Crystal; Space group; Case; Method; Remark; Result
InSiTe3; -; ultrathin sheet; sX-LDA; -; electron affinity 4.5 eV
intermetallic ScHfZr6; Amm2, orthorhombic; point defect V_Sc⁰, 32-atom host supercell; r2SCAN+D3(BJ)-ATM+SOC; -; density of states within about 0.4 eV of the Fermi level 0.970 states/eV per atom
intermetallic MnFe2PdNi2; P4/mmm, tetragonal; (110) surface plane, 7.4 Å thick; r2SCAN; -; "density of states within about 0.2 eV of the Fermi level 0.631 states/eV per atom; spin polarisation near the Fermi level -50.54 %; largest spin moment on one atom 4.158 μB"
intermetallic NbV5W4; P4/mmm, tetragonal; (110) surface plane, 4.3 Å thick; r2SCAN; -; density of states within about 0.2 eV of the Fermi level 1.431 states/eV per atom
intermetallic Zr5Ni4Al; P4/m, tetragonal; -; PBEsol; -; "lattice constant a 7.102 Å; lattice constant c 9.869 Å"
Ag6Al; I4/mmm; (101) surface, 8.7 Å film; HSE06; -; work function 4.1 eV
Al4GaN2As3; R3m, rhombohedral; (11-20) surface plane, 7.3 Å thick; r2SCAN; doubtful: the cells may differ in a second way, such as a distortion that only some of them made, so their differences needn't come from the stated change; surface energy 0.1 J/m2
Hf3ZrSi8 (hafnium zirconium silicide); Cm, monoclinic; -; PET-OMAD-S (machine-learned potential); -; "shear modulus (Hill average) 91.45 GPa; Young's modulus (Hill average) 222.5 GPa; highest zone-centre vibration of the computed cell 437.8 cm⁻¹; energy of mixing from HfSi2 and ZrSi2 in the Cmcm structure 0.134 meV/atom; Poisson's ratio (Hill average) 0.217; longitudinal speed of sound in a polycrystal 5.861 km/s"
Ca2RhF8 (calcium rhodium fluoride); C2/m, monoclinic; -; SevenNet-l3i5 (machine-learned potential); -; lowest optical phonon at the zone centre (negative if imaginary) 86.30 cm⁻¹
Ti2TaSn; P42/mmc; -; LDA; -; density of states within about 0.4 eV of the Fermi level 1.418 states/eV per atom
HfNi2B2; I4/mmm; (100) surface, 6.8 Å film; HSE06; -; work function 4.3 eV
Sb4SeTe5; P2/m; sheet, 2 layers; HSE06+D3(BJ); -; theoretical smallest direct gap 0.721 eV
V9S8; P1; -; HSE06; doubtful: the average over energy may be far from the value at the Fermi level itself, and can even change the other way; density of states within about 0.4 eV of the Fermi level 0.407 states/eV per atom
ScTlGeCl6; P312; (11-20) surface, 6.7 Å film; r2SCAN; -; ionization energy 7.3 eV
InGaAl3Sb5 (indium gallium aluminum antimonide); Imm2, orthorhombic; -; r2SCAN; -; mean electron mass 0.10 m_e
intermetallic TaRuCoZn; F-43m, cubic; (110) surface plane, 8.5 Å thick; r2SCAN; -; surface energy 2.7 J/m2
intermetallic CaYAuSn; F-43m, cubic; -; PET-MAD-S 1.6 (machine-learned potential); -; volume 26 Å³/atom
Ca2Au3Zn6; P31m; neutral Zn vacancy (7-fold site), 33-atom cell; r2SCAN; -; "mean outward shift of the defect site's first shell of neighbours 0.000 Å; largest shift of a host atom 0.055 Å"
InGa5Al2P8 (indium gallium aluminum phosphide); Pm, monoclinic; -; M06-SX; -; "theoretical widest gap near the Fermi level 2.151 eV; theoretical gap between filled and empty levels 2.151 eV"
intermetallic Cu4Zn4Al; I4/mmm, tetragonal; point defect Au_Zn, 1 in every 12 substituted; SCAN+rVV10; -; density of states within about 0.4 eV of the Fermi level 0.239 states/eV per atom
intermetallic SrCaMg2Ag4; Pmm2, orthorhombic; -; r2SCAN; -; density of states within about 0.4 eV of the Fermi level 0.446 states/eV per atom
Sc4AsTe2Se2; C2/m, monoclinic; -; PET-OMAD-S (machine-learned potential); -; volume 24 Å³/atom
Ti3CoS6 (titanium cobalt sulfide); R-3, rhombohedral; point defect V_Ti⁰ (site 1 of 2), 30-atom host supercell; HSE06; doubtful: the cells may be in different spin or electronic states, so their differences needn't come from the stated change; density of states within about 0.4 eV of the Fermi level 0.263 states/eV per atom
intermetallic Co3Zn; P4/mmm, tetragonal; (110) surface plane, 8.9 Å thick; SOGGA; -; "density of states within about 0.2 eV of the Fermi level 1.202 states/eV per atom; spin polarisation near the Fermi level -67.57 %; largest spin moment on one atom 1.802 μB"